amorphous In-Ga oxide (In:Ga = 1:5), 12 In atoms, defect-free, quenched sample 4 by LAK on r2SCAN geometries (remark: such values missed their lab check, which had only other elements; a learned potential made the glass) → average absolute nuclear quadrupole coupling constant C_Q of ¹¹⁵In across all sites 176 MHz, mean indium-115 quadrupolar coupling magnitude C_Q for the 4 atoms with 5 oxygen nearest neighbours 162 MHz, mean indium-115 quadrupolar coupling magnitude C_Q for the 8 atoms with 6 oxygen nearest neighbours 183 MHz
In2O3 with an amorphous structure, 72 In atoms, defect-free quenched configuration #6 by LAK on r2SCAN geometries (remark: such values missed their lab check, which had only other elements; a learned potential made the glass) → average absolute nuclear quadrupole coupling constant C_Q of ¹¹⁵In across all sites 189 MHz, mean indium-115 quadrupolar coupling magnitude C_Q for the 3 atoms with 4 oxygen nearest neighbours 227 MHz, mean indium-115 quadrupolar coupling magnitude C_Q for the 25 atoms with 5 oxygen nearest neighbours 204 MHz, mean indium-115 quadrupolar coupling magnitude C_Q for the 43 atoms with 6 oxygen nearest neighbours 179 MHz
amorphous In-Zn oxide (In:Zn = 1:5), defect-free by r2SCAN (remark: such values missed their lab check, which had only other elements; a learned potential made the glass) → ¹¹⁵In NMR quadrupolar coupling C_Q (mean absolute value, averaged over 6 melt-quench models) 182 MHz, ¹¹⁵In ⟨abs(C_Q)⟩ (min over 6 quenched cells) 143 MHz, mean absolute C_Q(¹¹⁵In), max. of 6 quenched samples 209 MHz, 1σ variation of the mean ¹¹⁵In C_Q magnitude across 6 quenched samples 23 MHz
amorphous ternary oxide containing indium and gallium in a mole ratio of 1 to 1, 36 In atoms, defect-free quenched configuration #8 by r2SCAN with semicore states (remark: such values missed their lab check, which had only other elements; a learned potential made the glass) → average absolute nuclear quadrupole coupling constant C_Q of ¹¹⁵In across all sites 249 MHz, mean indium-115 quadrupolar coupling magnitude C_Q for the 17 atoms with 5 oxygen nearest neighbours 264 MHz, mean indium-115 quadrupolar coupling magnitude C_Q for the 18 atoms with 6 oxygen nearest neighbours 240 MHz